Calculated properties

formula, system, theory, remark, result
amorphous HfO2 with 6.7 OH/nm², "reaction HfCl4 → HfCl3* + Cl* at a full inhibitor layer of dichlorodimethylsilane (bound by SiMe2Cl2 + H* → SiC2H6Cl* + HCl; 3.3 per nm²), at a gas pressure of 10 Pa, in a 1.19 nm² simulation cell", transition-state theory on optB88-vdW//r2SCAN+rVV10, "not checked against measurements; an unconfirmed saddle; one patch of a glass that a learned potential made; the product can fall back, so it assumes a further step that takes 1 s; with estimated vibrations", "log10 of the net turnover frequency in s⁻¹ at 150 °C, neglecting competing reactions -26.2; log10 of the net turnover frequency in s⁻¹ at 250 °C, neglecting competing reactions -23.7; log10 of the net turnover frequency in s⁻¹ at 350 °C, neglecting competing reactions -22.1"
bare TiN(100) surface, "reaction [C2H5S]* + Mo(CO)6 → [C2H5S]Mo(CO)5* + CO at a full inhibitor layer of ethanethiol (bound by EtSH → C2H5S* + ½ H2; 5.0 per nm²), less one molecule per cell,, cell footprint 1.78 nm²", r2SCAN+rVV10, not checked against measurements; other bonds change too, "ΔE, separated reactants → adsorbed products 0.05 eV; reaction energy from the separated reactants to the separated products -0.45 eV"
amorphous SiO2 with 4.1 OH/nm², "reaction [C8H17O3P]H* + HfCp(NMe2)3 → [C8H17O3P]Hf(C5H5)(NMe2)2* + HNMe2 (HfCp(NMe2)3 = (cyclopentadienyl)tris(dimethylamido)hafnium) at a full inhibitor layer of octylphosphonic acid (bound by OctPO3H2 + OH* → PC8H18O3* + H2O; 4.1 per nm²), less one molecule per cell,, cell footprint 1.45 nm²", HSE06-D3(BJ)//r2SCAN+rVV10, not checked against measurements; one patch of a glass that a learned potential made; the reference layer relaxed to a lower form; the slab has a lower form, reaction energy from the separated reactants to the separated products -0.73 eV
W(110) (clean surface), "reaction Mo(cht)(CO)3 → C10H7MoO3* + H* (by C-H scission; Mo(cht)(CO)3 = tricarbonyl(cycloheptatriene)molybdenum) at a full inhibitor layer of butanethiol (bound by BuSH → C4H9S* + ½ H2; 6.1 per nm²), less one molecule per cell,, at a gas pressure of 10 Pa, in a 1.48 nm² simulation cell", transition-state theory on r2SCAN+rVV10, "not checked against measurements; the inhibitors move aside, over an unknown barrier; the reference layer relaxed to a lower form; with estimated vibrations", log10 of the prefactor of the reaction from the adsorbed state in s⁻¹ at 250 °C 9.4
Cu(111) (clean surface), "HfCl4 adsorbed on a full inhibitor layer of phenol (bound by phenol → C6H5O* + ½ H2; 4.7 per nm²), cell footprint 1.48 nm²", rev-vdW-DF2//r2SCAN+rVV10, not checked against measurements, molecular ΔE_ads (negative for binding) -0.35 eV
"Mo(110), with half a layer of O in threefold hollows (2×1)", "reaction [C2H6N]* + Ru(EtCp)2 → EtCp* + [C2H6N]Ru(EtCp) (Ru(EtCp)2 = bis(ethylcyclopentadienyl)ruthenium) at a full inhibitor layer of (dimethylamino)trimethylsilane (bound by SiMe3(NMe2) → SiC3H9* + C2H6N*; 1.1 per nm²), 1.82 nm² cell, gas at 10 Pa", transition-state theory on optB88-vdW//r2SCAN+rVV10, "not checked against measurements; a structure isn't fully relaxed; from a constrained structure, not a true saddle; the products lie above the transition state; with estimated vibrations", "log10 of the net turnover frequency in s⁻¹ at 150 °C, neglecting competing reactions -31.3; log10 of the net turnover frequency in s⁻¹ at 250 °C, neglecting competing reactions -24.7; log10 of the net turnover frequency in s⁻¹ at 350 °C, neglecting competing reactions -20.2"
Ru(0001) (clean surface), "H2O adsorbed on a full inhibitor layer of trimethylamine (bound by NMe3 → C3H8N* + ½ H2; 3.2 per nm²), cell footprint 1.57 nm²", RPBE//r2SCAN+rVV10, r2SCAN+rVV10 missed its lab check on layers' densities and losses; includes a rearrangement of the surface, molecular ΔE_ads (negative for binding) -0.04 eV
amorphous Al2O3 with 7.2 × 10¹⁴ F atoms/cm², "reaction F* + Hf(MeCp)2Me(OMe) → OMe* + Hf(MeCp)2MeF (Hf(MeCp)2Me(OMe) = methoxo(methyl)bis(methylcyclopentadienyl)hafnium), at a gas pressure of 10 Pa, in a 2.22 nm² simulation cell", transition-state theory on HSE06-D3(BJ)//r2SCAN+rVV10, not checked against measurements; one patch of a glass that a learned potential made; the slab has a lower form, "E_a,des of the gaseous product at 250 °C (Arrhenius) 1.28 eV; decadic logarithm of the rate constant for release of the gaseous product from the surface in s⁻¹ at 250 °C 6.9"